Computed values

## AgCuZnSiSe4 in I-4, -1% biaxial strain in the (100) plane
PET-MAD-S 1.6 (machine-learned potential) results
total energy per atom referenced to zero strain: 0.992 meV per atom
mean in-plane stress (negative in compression): -0.683 GPa

## tetragonal AgCuSc2Se4 in #121, +0.75% uniaxial strain along [001]
r2SCAN results
total energy per atom referenced to zero strain: 0.100 meV per atom
uniaxial stress (tension positive): 0.166 GPa

## Au3Cu in I4/mmm, +2.4% biaxial strain in the (100) plane, other dimensions held
PET-OMAD-S (machine-learned potential) results
total energy per atom referenced to zero strain: 17.10 meV per atom
mean in-plane stress (negative in compression): 6.845 GPa

## ZrSe5 in Cmcm, -1.6% uniaxial strain along [001]
r²SCAN+D3(BJ)-ATM results
total energy per atom referenced to zero strain: 1.558 meV per atom
uniaxial stress (tension positive): -1.200 GPa

## orthorhombic ZnSiN2 in Pna21, +0.5% biaxial strain in the (001) plane
r2SCAN results
total energy per atom referenced to zero strain: 0.766 meV per atom
mean in-plane stress (negative in compression): 2.365 GPa

## monoclinic CuAgB2S2Se2 in #5, +0.8% biaxial strain in the (010) plane
PBEsol results
total energy per atom referenced to zero strain: 0.744 meV per atom
mean in-plane stress (negative in compression): 0.916 GPa

## orthorhombic Cd2Zn2S3Se in #35, +1.2% uniaxial strain along [010]
PBEsol results
total energy per atom referenced to zero strain: 0.656 meV per atom
uniaxial stress (tension positive): 0.775 GPa

## trigonal ZnHgSeTe in #156, -3% biaxial strain in the (001) plane
r2SCAN results
total energy per atom referenced to zero strain: 14.76 meV per atom
mean in-plane stress (negative in compression): -2.798 GPa

## A7 elemental antimony, -1% biaxial strain in the (11-20) plane
PBEsol results
total energy per atom referenced to zero strain: 1.727 meV per atom
mean in-plane stress (negative in compression): -0.916 GPa

## 4H-carborundum, -1% biaxial strain in the (10-10) plane
PBEsol results
total energy per atom referenced to zero strain: 4.089 meV per atom
mean in-plane stress (negative in compression): -5.663 GPa

## SnPtS2Se2 in P-3m1, -1% biaxial strain in the (0001) plane
r²SCAN+D3(BJ) results
total energy per atom referenced to zero strain: 2.312 meV per atom
mean in-plane stress (negative in compression): -1.665 GPa

## Mg2NiN2 in C2/m, -1.5% biaxial strain in the (001) plane
vdW-DF-cx results
remark: doubtful: it relaxed to a cell whose proportions differ from the given one's by over 8%
total energy per atom referenced to zero strain: 4.592 meV per atom
mean in-plane stress (negative in compression): -3.921 GPa

## monoclinic Rb2TlInO4 in #10, +1% biaxial strain in the (010) plane
TM results
total energy per atom referenced to zero strain: 1.339 meV per atom
mean in-plane stress (negative in compression): 1.510 GPa

## K3ZnF6 in P-1, -3% biaxial strain in the (001) plane
HSE06 results
total energy per atom referenced to zero strain: 3.786 meV per atom
mean in-plane stress (negative in compression): -1.248 GPa

## MgCd4Te5 in I-4m2, -1% biaxial strain in the (001) plane
PET-OMat-S (machine-learned potential) results
total energy per atom referenced to zero strain: 0.811 meV per atom
mean in-plane stress (negative in compression): -0.363 GPa

## cubic NbPtGa in #216, +1% uniaxial strain along [001]
PBEsol results
total energy per atom referenced to zero strain: 0.689 meV per atom
uniaxial stress (tension positive): 1.348 GPa